Computed values

According to LDA, InBi [Pmmn] (-3% biaxial strain in the (001) plane) (remark: doubtful: it includes the strain energy of another functional's geometry) has a total energy per atom referenced to zero strain of 7.023 meV atom⁻¹.
At the Tersoff (force field) level, beta-quartz SiO2 (+2.4% biaxial strain in (10-10), no Poisson relaxation) shows a total energy per atom referenced to zero strain of 12.94 meV atom⁻¹ and an avg. in-plane stress (+ = tension) of 5.821 GPa.
At the SevenNet-0 (machine-learned potential) level, Rb4GeS4 [P-43m] (-3% biaxial strain in the (001) plane) shows a total energy per atom referenced to zero strain of 4.802 meV atom⁻¹ and an avg. in-plane stress (+ = tension) of -0.821 GPa.
At the LDA level, cubic C [Fd-3m] (uniaxial strain ∥ [001]: -2%) shows a total energy per atom referenced to zero strain of 7.622 meV atom⁻¹ and a stress along the uniaxial loading direction (positive for tension) of -21.65 GPa.